First-principles data

DFT-HSE06 gives La on the Zr site adjacent to Al on the Hf site in hafnium zirconate in Pc (polar orthorhombic phase, Hf and Zr in alternate (001) planes, charge -1, spin 1/2, about C1 symmetry, nucleus: O with 2 Zr at 2.05 to 2.16 Å and 1 Hf at 2.12 Å, 4.57 Å from the atom with the most spin) (remark: this charge is never the stable one) a smallest-magnitude principal value of the ¹⁷O hyperfine tensor of 0.38 MHz, an intermediate-magnitude principal value of the ¹⁷O hyperfine tensor of 0.47 MHz, a ¹⁷O principal hyperfine coupling constant (largest in magnitude) of -7.99 MHz and a core-polarisation term of the isotropic ¹⁷O HFCC of 2.17 MHz. DFT-HSE06 predicts that Al on Y's site next to Al on Y's site in cubic Y2O3 in Ia-3 (charge +1, spin 1/2, on the Y site with 6 O at a mean 2.28 Å and the Y site with 6 O at a mean 2.28 Å, about C1 symmetry, nucleus: O with 1 Al at 1.82 Å and 2 Y at 2.33 to 2.35 Å, 2.84 Å from the atom with the most spin) (remark: a lower, rearranged state exists) has a smallest-magnitude principal value of the ¹⁷O hyperfine tensor of 0.75 MHz, an intermediate-magnitude principal value of the ¹⁷O hyperfine tensor of 0.92 MHz, a ¹⁷O principal hyperfine coupling constant (largest in magnitude) of -35.7 MHz and a core-polarisation term of the isotropic ¹⁷O HFCC of 10.3 MHz. DFT-HSE06 gives Mg on Al's site next to Y on Al's site in α-Al2O3 in R-3c (charge +2, spin 3/2, about C1 symmetry, nucleus: O with 3 Al at 1.90 to 1.95 Å, 1 O at 2.18 Å and 1 Mg at 2.41 Å, 2.79 Å from the atom with the most spin) a smallest-magnitude principal value of the ¹⁷O hyperfine tensor of 13.5 MHz, an intermediate-magnitude principal value of the ¹⁷O hyperfine tensor of 14.9 MHz, a ¹⁷O principal hyperfine coupling constant (largest in magnitude) of -85.8 MHz and a core-polarisation term of the isotropic ¹⁷O HFCC of 28.5 MHz. DFT-HSE06 gives interstitial O adjacent to Zr on the Hf site in hafnium(IV) oxide in Pca21 (charge +1, spin 1/2, about C1 symmetry, nucleus: O with 2 Hf at 2.06 to 2.10 Å and 1 Zr at 2.18 Å, 3.4 Å from the atom with the most spin) (remark: this charge is never the stable one; the electron may be partly the host's own) a smallest-magnitude principal value of the ¹⁷O hyperfine tensor of -0.33 MHz, an intermediate-magnitude principal value of the ¹⁷O hyperfine tensor of -0.38 MHz, a ¹⁷O principal hyperfine coupling constant (largest in magnitude) of -11.8 MHz and a core-polarisation term of the isotropic ¹⁷O HFCC of 3.02 MHz. DFT-HSE06 predicts that Ni on the Ti site in anatase (titanium(IV) oxide) (charge +2, spin 1, about C2 symmetry, nucleus: O with 1 Ni at 1.84 Å and 2 Ti at 1.98 to 1.99 Å, 2.59 Å from the atom with the most spin, mean of 2 alike) (remark: a lower, rearranged state exists) has a smallest-magnitude principal value of the ¹⁷O hyperfine tensor of 0.53 MHz, an intermediate-magnitude principal value of the ¹⁷O hyperfine tensor of 4.62 MHz, a ¹⁷O principal hyperfine coupling constant (largest in magnitude) of -6.96 MHz and a core-polarisation term of the isotropic ¹⁷O HFCC of 0.66 MHz. DFT-HSE06 gives Co on the Mg site in periclase (magnesium monoxide) (charge +2, spin 1/2, about D3d symmetry, nucleus: O with 1 Co at 1.92 Å and 5 Mg at 2.13 to 2.36 Å, 1.92 Å from the atom with the most spin, mean of 6 alike) a smallest-magnitude principal value of the ¹⁷O hyperfine tensor of -5.69 MHz, an intermediate-magnitude principal value of the ¹⁷O hyperfine tensor of 15.7 MHz, a ¹⁷O principal hyperfine coupling constant (largest in magnitude) of -17.1 MHz and a core-polarisation term of the isotropic ¹⁷O HFCC of -4.29 MHz. DFT-HSE06 gives Si on the Ge site adjacent to Hf on the Ge site in quartz-type germanium(IV) oxide (charge +1, spin 1/2, about C1 symmetry, nucleus: O with 1 Ge at 1.74 Å and 1 Hf at 1.91 Å, 3.1 Å from the atom with the most spin) (remark: HSE06, which gave the structure, may spread the hole too far) a smallest-magnitude principal value of the ¹⁷O hyperfine tensor of 2.93 MHz, an intermediate-magnitude principal value of the ¹⁷O hyperfine tensor of 3.39 MHz, a ¹⁷O principal hyperfine coupling constant (largest in magnitude) of -22.8 MHz and a core-polarisation term of the isotropic ¹⁷O HFCC of 7.53 MHz. DFT-HSE06 predicts that Ru on the Ti site in tetragonal strontium titanium trioxide (charge +2, spin 1, about C1 symmetry, nucleus: O with 1 Ru at 1.88 Å, 1 Ti at 2.12 Å and 2 Sr at 2.70 to 2.73 Å, 1.88 Å from the atom with the most spin) (remark: some of the distortion may be the host's own) has a smallest-magnitude principal value of the ¹⁷O hyperfine tensor of 4.68 MHz, an intermediate-magnitude principal value of the ¹⁷O hyperfine tensor of 6.82 MHz, a ¹⁷O principal hyperfine coupling constant (largest in magnitude) of -22.1 MHz and a core-polarisation term of the isotropic ¹⁷O HFCC of 5.93 MHz. DFT-HSE06 gives C on O's site next to interstitial K in alpha-quartz SiO2 in P3221 (charge +1, spin 1, about C1 symmetry, nucleus: O with 2 Si at 1.62 to 1.63 Å and 1 K at 3.21 Å, 2.74 Å from the atom with the most spin) a smallest-magnitude principal value of the ¹⁷O hyperfine tensor of -10.5 MHz, an intermediate-magnitude principal value of the ¹⁷O hyperfine tensor of -11.6 MHz, a ¹⁷O principal hyperfine coupling constant (largest in magnitude) of -16.1 MHz and a core-polarisation term of the isotropic ¹⁷O HFCC of 1.34 MHz. DFT-HSE06 gives Pd on the Zr site in baddeleyite (zirconium(IV) oxide) (charge -1, spin 1/2, about C1 symmetry, nucleus: O with 2 Zr at 2.00 to 2.08 Å and 1 Pd at 2.24 Å, 2.24 Å from the atom with the most spin) a smallest-magnitude principal value of the ¹⁷O hyperfine tensor of -68.6 MHz, an intermediate-magnitude principal value of the ¹⁷O hyperfine tensor of -69.4 MHz, a ¹⁷O principal hyperfine coupling constant (largest in magnitude) of -128 MHz and a core-polarisation term of the isotropic ¹⁷O HFCC of 15.9 MHz.